compound	space group	system	functional	remark	result
Rb2InGe4As7	Amm2	-	r2SCAN	the magnetic order is undecided	largest atomic magnetic moment 0.05 Bohr magnetons; magnetization 0.01 T; Fermi-level spin polarization magnitude 49 %; energy of the lowest non-ferromagnetic order relative to the ferromagnetic state 2 meV per magnetic atom
Mg4NiCu	No. 180	compare: mixture	LDA against the same mixture relaxed again	-	LDA energy relative to the mixture of competing phases -4 meV atom⁻¹
KNa2ErI6	C2	-	r2SCAN+rVV10	-	formation enthalpy -1.54 eV/atom
Gd3BiTa12O36	No. 8	-	r2SCAN	-	mass density 8.66 g/cm^3; decomposition energy (negative if stable) 3 meV atom⁻¹; E_coh 7.24 eV/atom
Sc4TiN5	No. 166	-	r2SCAN+rVV10	-	mean specific surface energy of the Wulff polyhedron 1.60 J/m²; Wulff area fraction of the main facet family 100 %; flatness of the minimum-surface-energy crystal shape 1; elongation of the equilibrium crystal shape 1; particle sphericity from the Wulff construction 0.81; nanoparticle formation energy (size 5 nm) -2.049 eV/atom
TiGeSi	C2/c	(11-1) surface	RPBE	-	energy of hydrogen adsorption with the revised Perdew–Burke–Ernzerhof (RPBE) functional -0.09 eV; adsorption energy of OH calculated with the RPBE functional -0.35 eV; RPBE adsorption energy of H relative to that of OH 0.25 eV
MnCrSeO6	P21212	-	r2SCAN+U+rVV10	-	mass density 4.24 g/cm^3; decomposition energy (negative if stable) 148 meV atom⁻¹
HfZr3C2	No. 166	-	r2SCAN+rVV10	-	mass density 7.72 g/cm^3; E_coh 7.43 eV/atom; density of states at the Fermi energy 0.296 per eV per atom
PuIn4	No. 74	-	r2SCAN	-	magnetization M 0.00 μB per atom
Sc3Ge2	No. 127	(100) surface	r2SCAN	-	r2SCAN energy change on adsorption of CH4 without dissociation -0.30 eV
Ag2PbHgSe3S	No. 8	-	r2SCAN+rVV10	-	K0 40 GPa
A15 Ti3Ir	Pm-3n	(110) surface	r2SCAN+rVV10	-	work function 3.42 eV